Simulation summary

compound & symmetry & system & theory & remark & result \\
\hline
hexagonal Zr$_2$In & P6$_3$/mmc & neutral Zr monovacancy (V$_{\mathrm{Zr}}$) (14-fold site), 36-atom supercell, Zr-rich conditions & AM05 & doubtful: it includes the strain energy of another functional's geometry & formation energy 2.1 eV \\
triclinic CsP$_2$H$_3$O$_6$ & P$\bar{1}$ & S incorporated on the P sublattice (S$_{\mathrm{P}}$) (site 2 of 2), sublattice concentration 1/4 & HISS & doubtful & theoretical widest DOS gap near the Fermi level E$_F$ 3.131 eV \\
Ga2SnI6 & R3 & sheet, 2 layers & HSE06+D3 & - & EA 3.4 eV \\
Cu4ZnCdGe2S2Se6 & Cm & - & MACE-MPA-0+D3(BJ) (machine-learned potential) & - & volume per atom 21 Å^3/atom \\
hexagonal Ta$_4$Cu$_3$ & P6/mmm & neutral antisite Cu on the Ta sublattice (Cu$_{\mathrm{Ta}}$) (14-fold site), 28-atom supercell, Cu-rich conditions & mBEEF & doubtful: it includes the strain energy of another functional's geometry & formation energy 1.1 eV \\
SrLaCu2As2 & P-3m1 & (11-20) surface, 4.2 Å film & SG4 & - & theoretical band-gap energy 0.0 eV \\
rhombohedral Ta$_4$Nb$_3$ & R$\bar{3}$m & - & DFT (PBEsol) & without LO-TO splitting & highest phonon wavenumber at q = 0 (without LO–TO splitting) 190 1/cm \\
triclinic Hf$_4$NbMoC$_5$N & P1 & - & HSE06 hybrid DFT & - & formation energy from the elements -0.7 eV per atom \\
rhombohedral RuNbO$_4$ & R$\bar{3}$m & - & MS-B86bl & - & density of electronic states g(E) within roughly 0.4 eV on either side of the Fermi level 0.753 states/eV per atom \\
inverse spinel Mg$_2$TiO$_4$ & Imma & P incorporated on the O sublattice (P$_{\mathrm{O}}$) (next to 3 Mg and 1 Ti), sublattice concentration 1/16 & B3LYP & - & theoretical widest DOS gap near the Fermi level E$_F$ 1.125 eV; net spin magnetisation per cell 1 μ_B; maximum atom-resolved spin moment 0.352 μ_B \\
(1 1 0) tetragonal La$_2$ZnIn surface & P4/mmm & 5.3 Å thick film & HSE12 & - & theoretical band-gap energy 0.0 eV \\
Ti3Al7 & C2/m & - & DFT-LDA & doubtful: it includes the strain energy of another functional's geometry & formation energy from the elements -0.4 eV per atom \\
tetragonal RuAsO$_4$ & I4$_1$md & S incorporated on the O sublattice (S$_{\mathrm{O}}$) (next to 2 As and 1 Ru), sublattice concentration 1/16 & r2SCAN meta-GGA & - & density of electronic states g(E) within roughly 0.4 eV on either side of the Fermi level 0.366 states/eV per atom \\
tetragonal MgV$_2$O$_4$ & I4$_1$/amd & Sb incorporated on the vanadium sublattice (Sb$_{\mathrm{V}}$), sublattice concentration 1/8 & r2SCAN meta-GGA & - & lattice constant a 5.974 Å; c lattice constant 8.554 Å; average distance from the dopant site to its 6 nearest neighbors 2.001 Å; ΔV/V (per-atom volumes) 3.703 % \\
hexagonal Ti$_6$PtSn$_2$ & P$\bar{6}$2m & neutral Sn monovacancy (V$_{\mathrm{Sn}}$), 27 atoms per supercell & DFT (PBEsol) & - & density of electronic states g(E) within roughly 0.4 eV on either side of the Fermi level 1.222 states/eV per atom \\
TiMo2RuN4 & P-3m1 & S substituting for N (next to 3 Mo and 3 Ru), 1 in 16 & SG4 & - & density of electronic states g(E) within roughly 0.4 eV on either side of the Fermi level 0.615 states/eV per atom \\